When ZnRh5S8 (F-43m) is calculated with r²SCAN, the magnetisation μ0M is 0.14 T.
When YNp5P6 (C2/m) is calculated with r²SCAN, the magnetisation μ0M is 0.79 T and the spin polarization at the Fermi level is 37 %.